crystal, symmetry, theory, remark, result
In₂BSb₃, "Imm2, no. 44", PET-MAD-S 1.6 (machine-learned potential), -, volume 28 Å³/atom
AgIrCo₂, "P4/mmm, no. 123", DFT (PBEsol), -, density of states within about 0.2 eV of the Fermi level 1.217 states/eV per atom; mean Fermi velocity 3.138 10⁵ m/s; spin polarisation near the Fermi level -54.50 %; largest spin moment on one atom 1.815 μB; Drude plasma energy (mean over directions) 6.340 eV; Drude plasma energy (in the basal plane) 6.234 eV
ordered Sn₀.₂₅Ge₀.₇₅Se₀.₇₅Te₀.₂₅, "Pm, no. 6", DFT-LDA, doubtful: it includes the strain energy of another functional's geometry, energy of formation -0.2 eV/atom
ordered NaCoP₀.₂₅As₀.₇₅, "Pmm2, no. 25", PET-OMat-S (machine-learned potential), -, volume 17 Å³/atom